DFT results

| compound | symmetry | system | method | result |
|---|---|---|---|---|
| Ag2VAsO6 | P-1 | - | DFT (PBEsol) | lowest optical phonon at the zone centre (negative if imaginary) 32.49 cm⁻¹ |
| PtSe | R3m | - | SevenNet-0 (machine-learned potential) | lowest optical phonon at the zone centre (negative if imaginary) 20.42 cm⁻¹ |
| RbPtO6I | P312 | (11-20) biaxial strain, ε = +0.8% | DFT (PBEsol) | lowest optical phonon at the zone centre (negative if imaginary) 63.23 cm⁻¹; mean electronic relative permittivity 4.154; long-wavelength refractive index (mean over directions) 2.038 |
| In4GaP5 | I-4 | -4.5% uniaxial strain along [100], other dimensions held | MACE-MPA-0 (machine-learned potential) | lowest optical phonon at the zone centre (negative if imaginary) 70.33 cm⁻¹ |